Calculated properties

amorphous Ga-Zn oxide (Ga:Zn = 1:2), O atom (neighbours Ga at 1.83 Å (which has 4 O), Zn at 1.94 Å (4 O), Zn at 2.01 Å (4 O)), defect-free, quenched sample 6, 1 eV broadening, energy scale calibrated to ZnO's measured peak by r2SCAN with a full core hole (remark: such values missed their lab check; a learned potential made the glass) → O K-edge absorption threshold (taken at a cross-section of 0.25 Mb) 532.01 eV, spectral centroid E_c of the oxygen K-edge absorption in the range 528 to 548 eV 538.62 eV, photon energy of the 1st of 4 absorption maxima at the oxygen K edge 534.3 eV, O K-edge XAS peak position (peak 2 of 4) 536.8 eV, oxygen K-edge NEXAFS peak position (3rd peak out of 4) 540.7 eV, location of the 4th of 4 maxima in the O K-edge absorption cross-section 546.2 eV
the reaction Ti(CH3)Cl3* + H* → TiCl3* + CH4* on Si-terminated C54-TiSi2(111) precovered with 17.6 H per nm², 1.36 nm² cell by rev-vdW-DF2 (remark: this method missed its lab check on clean surfaces' barriers; the layer has a lower arrangement that the search missed; the barrier may be far too high, as the path may not begin at the reactant's lowest pose; the surface itself rearranges; the layer rearranges into a higher form than its reference, and a lower one may exist; the search may have missed a lower arrangement of the layer; may include a further rebuilding of the surface) → ΔΔE_TS (covered − clean, each vs. gas phase) 0.87 eV
clean Si(001)-2×1, with its top layer of As, neutral S atom on Si's site, 2.36 nm² cell by r2SCAN+rVV10 (remark: includes a rearrangement of the surface) → avg. S-host bond length (S in atomic layer 2) 2.22 Å, average S bond length to host neighbours, layer 3 (between dimer rows) 2.31 Å, average S–host bond length, third atomic layer, beneath a dimer row 2.27 Å
hydroxylated monoclinic HfO2 (-111) facet with 2.3 terminal OH and 2.3 μ-OH groups per nm², C atom (in C9H17N2Zr; bonded to 3 H and N; one of 4 alike) of the adsorbed product of the step O-H* + ZrCp(NMe2)3 → O-Zr(C5H5)(NMe2)2* + HNMe2, θ = 0.76 nm⁻² by r2SCAN ΔSCF on r2SCAN+rVV10 geometries (remark: not checked against measurements; the product may have lower forms) → C 1s BE shift vs. C bonded to 3 H and N in ZrCp(NMe2)3(g) -0.57 eV, initial-state part of the C 1s shift (relative to C bonded to 3 H and N in gaseous ZrCp(NMe2)3) 0.58 eV, final-state (screening) part of the C 1s shift relative to C bonded to 3 H and N in gaseous ZrCp(NMe2)3 -1.15 eV
cobalt on Sc sites in the Al3Sc(111) / Ti-terminated TiN(111) coincidence interface, interfacial solute density of one atom per 0.87 nm², 1:4 surface cells in coincidence at 0°, TiN side strained by -3.4% and -3.4% by RPBE (remark: not checked against measurements; an idealized interface, with no sites tried inside the TiN) → E_seg at the most stable segregation site, relative to a substitutional site in bulk Al3Sc (negative if bound) -0.84 eV
MgZn3Se4 in P-43m, Ru_{Mg} center, chemically ordered alloy by HSE06 → full width at half maximum of the emission band at 300 K for hole capture at charge -1 0.25 eV
interstitial H in amorphous In-Ge-O with an In/Ge atomic ratio of 5/1, average over sites by HSE06 (relaxed in HSE06) + transition-state theory with r2SCAN prefactors (remark: a learned potential made the glass; not checked against measurements; leaves out hops that are too fast for the theory, which lowers the mean) → common logarithm of the proton jump frequency in s⁻¹ from one O to another over the lowest barrier, charge state +1, at 400 °C 8.8
the gas-phase dissociative ionization e⁻ + C2F5CH=CH2 → CF3CFCHCH2⁺ + F + 2 e⁻, parent molecule: 3,3,4,4,4-pentafluoro-1-butene by CCSD(T)//ωB97X-D3(BJ) → thermodynamic threshold energy at 0 K 12.98 eV
H atom on the mixed Al/Ni-terminated NiAl(110) surface bearing 5.3 Al(CH3)/nm², surface cell area 0.94 nm² by rev-vdW-DF2 → minimum adsorbate–surface H–Ni distance 1.66 Å
freestanding anatase-phase (I41/amd) TiO2 nanosheet with (101) faces and 6 cation layers, 2×1 cell, bare, doped with 1 N for O and 1 F for O per 39 Å² cell, dopants in the second cation layer by PBEsol on r2SCAN+rVV10 geometries (remark: the same calculation in r2SCAN+rVV10 missed its lab check) → energy of segregation from the center of the slab (negative if exothermic) -0.022 eV per N
rutile germanium dioxide in #136, Er at the Ge position by r2SCAN with HSE06 band edges (remark: a further charge may be stable; this method missed its lab check) → maximum stable charge state, q_max 0.00 e, minimum stable charge state -1 e
F diffusion along the coincidence interface of Ru(0001) with Si-terminated 3C-SiC(111), coincidence-site match of 4:3 surface cells, θ = 30°, SiC strain 1.4%, 1.4% by PBEsol (remark: the same calculation in r2SCAN missed its lab check; an idealized interface; not relaxed in its magnetic state) → minimum activation energy over directions, referenced to bulk diffusion -0.45 eV, difference between grain-boundary and bulk activation energies plus segregation energy (lowest-barrier direction) -3.28 eV
gaseous CoCl2(NCMe), name: (acetonitrile)dichlorocobalt by G0W0@ωB97X-D3(BJ)//ωB97X-D3(BJ) (remark: not checked against measurements) → binding energy of the occupied level numbered 1 from the HOMO, degenerate sets counted once 9.7 eV, binding energy of the occupied level numbered 2 from the HOMO, degenerate sets counted once 10.1 eV, binding energy of the occupied level numbered 3 from the HOMO, degenerate sets counted once 10.3 eV, binding energy of the occupied level numbered 4 from the HOMO, degenerate sets counted once 10.3 eV, binding energy of the occupied level numbered 5 from the HOMO, degenerate sets counted once 10.8 eV, binding energy of the occupied level numbered 6 from the HOMO, degenerate sets counted once 10.9 eV
Al(C2H5)F2* fragmentation step giving AlF2* + C2H5* on a RuAl(110) slab with an Al/Ru mixed termination by optB88-vdW//rev-vdW-DF2 (remark: the same calculation in rev-vdW-DF2 missed its lab check) → forward barrier E_a,fwd, referenced to the adsorbed reactant 0.03 eV, transition-state energy referenced to the vapor-phase reactant -1.76 eV
MgO/ZnO superlattice (rock salt, (001) orientation), alternating 3 and 1 cation layers, zero stress, space group P4/mmm, pseudocubic axes with a ≤ b by LDA (remark: the same calculation in r2SCAN+rVV10 missed its lab check) → soft-mode frequency along the a axis 350 1/cm, polar soft-mode frequency ω_SM along b 350 1/cm, soft-mode frequency along the c axis 238 1/cm, a-axis soft-mode contribution normalized to the a-axis ionic dielectric constant 0.60, fraction of the b-axis ionic permittivity due to the soft mode 0.60, proportion of the ionic dielectric response along c arising from the soft phonon 0.21
reaction Ta(NH2)Cp(CO)2* → TaCp(CO)2* + NH2* on N-terminated ε-TaN(10-11) by rev-vdW-DF2 (remark: this method missed its lab check; further bonds break past the saddle) → forward barrier E_a,fwd, referenced to the adsorbed reactant 0.48 eV
O vacancy decorated with 2 H atoms in the interfacial region of Si4O5N2 on Si(001), depth in Si = 0.6 Å, relative to interface 2 by TASK (remark: one site in one model; one charge is only metastable; a nearby site is lower; a lower state of another sort isn't counted; the same calculation in HSE06 missed its lab check) → defect level (+2/0) above E_V of silicon -0.53 eV, defect level (+1/0) above E_V of silicon -1.35 eV
Si at the Σ7 (321)[-111] symmetric tilt grain boundary in bcc W, one solute atom per 0.94 nm² by r2SCAN (remark: not checked against measurements) → surface segregation energy from a substitutional site in bulk W, solute at its most stable site on either fracture surface (negative if bound) -2.30 eV
interstitial O near the SiO2/Si0.5Ge0.5(001) interface, with the Si0.5Ge0.5 strained to Si, within amorphous SiO2, 0.3 Å off interface 1, attached to 2 Si in charge state q = 0, to 2 Si in charge state q = -2 by TASK (remark: one site in one model; a metastable level in HSE06; its rebonding leaves an atom further out short of a bond; the same calculation in HSE06 missed its lab check) → (-1/-2) charge transition level above the VBM of Si0.5Ge0.5 0.57 eV
4H-SiC, vanadium replacing Si next to a C vacancy defect, 4H polytype, charge 0, spin 1/2, on the hexagonal site of C and the hexagonal site of Si, about Cs symmetry, nucleus: Si with 4 C at 1.87 to 1.90 Å, 3.13 Å from the atom with the most spin, mean of 4 alike by HSE06 (remark: the isotropic part lacks core polarization) → ²⁹Si Fermi contact term -20.7 MHz, A_dip(²⁹Si) (A∥ = A_iso + 2A_dip) -0.99 MHz
interfacial Si replacing Co in the CSL-matched interface of Ti(0001) with B20 CoSi(001), substituting on the most compressed Co site, one antisite atom per 1.15 nm², matched at 6:15 surface cells, rotated by 0°, Ti strained by 3.4% and -0.5% by r2SCAN (remark: not checked against measurements; an idealized interface, with no sites tried inside the Ti; the partner has distorted; r2SCAN probably overstates its magnetism; a lower, rearranged form isn't counted; may not be fully relaxed; the host has moments that may be an artifact; the interface was relaxed in a higher electronic state) → E_seg relative to a substitutional site in bulk CoSi (negative if bound) -0.42 eV
gas-phase dissociation Hf(NMe2)(OH)3⁺ → Hf(OH)3 + NMe2⁺ (rearranged) by ωB97M-V//ωB97X-D3(BJ) (remark: not checked against measurements) → D(0 K) 2.31 eV
amorphous In-Ga-Zn-O (In:Ga:Zn = 2:1:3), O atom (bonded to 1 In and 3 Zn; 3.86 Å from the defect) at an O vacancy (charge 0; the missing O was bonded to 1 In and 2 Zn; nearest metals Zn at 1.2 Å, In at 1.8 Å, Zn at 2.5 Å, Zn at 3.3 Å and Zn at 3.3 Å) by r2SCAN (remark: not checked against measurements; a learned potential made the glass; with the core hole its sign may differ) → initial-state ΔBE(O 1s) vs. the O mean in the defect-free film -0.49 eV, initial-state chemical shift of the O 1s XPS binding energy from the same atom's defect-free value -0.04 eV
wurtzite AlN in P6_3mc, Be_{Al}-C_{N} pair, charge +4, C1 symmetry, local vibrational mode: the highest of 3, mainly a stretch of N-C by HSE06 at r2SCAN's lattice → harmonic frequency calculated in the 72-atom host supercell with one k-point 1233 1/cm